DFT results

AlO₄W (C2/m), +2.4% biaxial strain in the (001) plane
functional: r2SCAN0
calculated smallest direct gap: 3.322 eV

ordered Mg₀.₅Zn₀.₂₅Cd₀.₂₅O (C2/m)
functional: HSE06 hybrid DFT
calculated smallest direct gap: 3.900 eV
median energy of the optical transitions: 10.77 eV

Ba₃C₃N₃Rh (P6₃/m), +1.6% uniaxial strain along [11-20]
functional: HSEsol
calculated smallest direct gap: 1.537 eV

C₅FeS₅ (C2/c)
functional: rVV10
calculated smallest direct gap: 1.896 eV

N₂O (Pnma), at 8 GPa
functional: HSE06+D3
calculated smallest direct gap: 7.308 eV

ordered CdSe₀.₇₅Te₀.₂₅ (R3m)
functional: evGW0@r2SCAN
calculated smallest direct gap: 1.079 eV

F₆GaLu (R3̄)
functional: HSE06 hybrid DFT
calculated smallest direct gap: 8.776 eV

pre-perovskite PbTiO3 (I4/m)
functional: HSE06 hybrid DFT
calculated smallest direct gap: 3.479 eV

C6H9BrN2Se2 (C2/c)
functional: DD-RSH-CAM
calculated smallest direct gap: 5.031 eV

elpasolite BiBr₆Cs₂Na
functional: DD-RSH-CAM
calculated smallest direct gap: 5.189 eV

CdNb₂O₆ (C2/m), -3.6% biaxial strain in the (001) plane, other dimensions held
functional: BLYP
calculated smallest direct gap: 3.289 eV

Cd₂Pb₃S₆Sn (P3m1)
functional: N12-SX
calculated smallest direct gap: 1.007 eV